DFT results

BaPbHfNbO6 (space group F-43m)
functional: HSE06
remark: doubtful: it includes the strain energy of another functional's geometry
enthalpy of mixing ΔH$_{mix}$ from the Fm$\bar{3}$m end members Ba$_2$HfNbO$_6$ and Pb$_2$HfNbO$_6$: 1.141 meV atom⁻¹